First-principles data

When monoclinic KV₃O₈ (potassium trivanadate) (space group P2₁/m) (T = 300 K) is calculated with r2SCAN, the cubic forces at classical thermal displacements percent of harmonic is 15, the four phonon percent of heat carrying phonons scattering is 12 and the tunnelling percent of conductivity is 23. When p-type transport in rhombohedral HgCdS₂ (space group R3m) is calculated with HSE06 with spin–orbit coupling, the Seebeck coefficient at 900 K (doping 1e+18 per cm³) is 706 μV/K, the Seebeck coefficient at 900 K (doping 1e+19 per cm³) is 519 μV/K, the Seebeck coefficient at 900 K (doping 1e+20 per cm³) is 323 μV/K and the Seebeck coefficient at 900 K (doping 1e+21 per cm³) is 144 μV/K. When tetragonal Sr₃Ge₂O₇ (space group I4/mmm) (T = 300 K) is calculated with r2SCAN, the cubic forces at classical thermal displacements percent of harmonic is 14, the four phonon percent of heat carrying phonons scattering is 6 and the tunnelling percent of conductivity is 7. When CoNi5 (space group Cmmm) is calculated with PBEsol, the plasma energy (carriers by spin, majority) is 5.3 eV, the states at Fermi level (carriers by spin, majority) is 0.16 per eV per atom, the electron phonon coupling lambda (carriers by spin, majority) is 0.057, the transport electron phonon coupling (carriers by spin, majority) is 0.056, the plasma energy (carriers by spin, minority) is 3.3 eV and the states at Fermi level (carriers by spin, minority) is 1.12 per eV per atom. When benitoite-type barium zirconium trisilicate is calculated with r2SCAN (remark: signs depend on the cell's orientation), the piezoelectric strain coefficient (d22) is 1.6 pC/N. We ran r²SCAN with spin–orbit coupling on monoclinic AuSnAs (space group C2) (remark: The undoped crystal's own electrons and holes change the coefficient by 10 μV/K or more up to 10¹⁹ per cm³ at 300 K, up to 10²⁰ at 600 K and up to 10²⁰ at 900 K, and the second set's often at heavier doping and lower temperature too. Those values, of which some even have their sign reversed, hang on the gap, and on giving electrons and holes the same relaxation time. r2SCAN usually makes a gap too narrow. HSE06 gives these bands a gap of 0.14 eV) and found that its undoped conductivity over relaxation time (300 K) is 0.96 ×10¹⁸ per Ω m s, its undoped conductivity over relaxation time (600 K) is 4.5 ×10¹⁸ per Ω m s and its undoped conductivity over relaxation time (900 K) is 11 ×10¹⁸ per Ω m s. We ran r2SCAN on orthorhombic BaCaPb (space group Pnma) and found that its highest polar longitudinal frequency is 165 cm-1. When electrons in Bi6GeTe10 (space group R-3m) is calculated with HSE06 with spin–orbit coupling, the Seebeck coefficient at 300 K (doping 1e+18 per cm³) is -94 μV/K, the Seebeck coefficient at 300 K (doping 1e+19 per cm³) is -130 μV/K and the Seebeck coefficient at 300 K (doping 1e+20 per cm³) is -55 μV/K.